Formula & Symmetry & Case & Theory & Remark & Result \\
\hline
(10$\bar{1}$0) Mn$_{2}$Co$_{3}$Ge surface & P$\bar{3}$m1 & 10.4 Å film & GAM & doubtful: it includes the strain energy of another functional's geometry & surface energy 2.58 J/m2 \\
magnetite (Fe3O4) & Fd-3m & Si substituting for O, 12.5% Si & DFT-HSE06 & - & net spin moment of the cell 18 μB; largest spin moment on one atom 4.076 μB \\
TiTaIn$_{2}$ & P4/mmm & - & DFT-PBEsol & - & lowest optical phonon at the zone centre (negative if imaginary) 90.41 cm⁻¹ \\
Ga6Sn & P4/nbm & (101) surface, 9.4 Å film & DFT-r2SCAN & - & surface energy 0.48 J/m2 \\